First-principles data

crystal & space group & system & lab value & method & remark & calculated band gap [eV] \\
\hline
MnFeCo4Ni4 & Pmm2 & - & - & HSE06 & doubtful: it relaxed to a cell whose proportions differ from the given one's by over 8% & 0.0 \\
BaPdGeSi2 & I4mm & - & - & HSE12s & - & 0.0 \\
Ti2PdS6 & P-1 & ultrathin sheet, 3 layers & - & HSE06+D3 & - & 1.1 \\
(110)-oriented Hf4ZrC2N3 surface & C2/m & 9.1 Å film & - & optB88-vdW & - & 0.0 \\
Cu2SiS3 & Cmc2_1 & - & Cu2SiS3 (phase not stated): band gap 2.56 eV & SCAN0 & - & 3.4 \\
In2Al2SeS3 & Cm & - & - & PBEsol & - & 0.0 \\
ZrCu3 & P6_3/mmc & - & - & r²SCAN+SOC & - & 0.0 \\
(100)-oriented BaIn3Bi surface & I4mm & 7.3 Å film & - & LDA & - & 0.0 \\
Ba2SrSnO & P4/mmm & - & - & r2SCAN & - & 0.0 \\
(010)-oriented CdPbAsP surface & Cc & 12.9 Å film & - & WC & - & 0.3 \\
(10-11)-oriented RuIr2Si2 surface & P-3m1 & 11.4 Å film & - & PBEsol & - & 0.0 \\
PdNi4 & I4/m & (110) surface, 4.0 Å film & - & HSE03 & - & 0.0 \\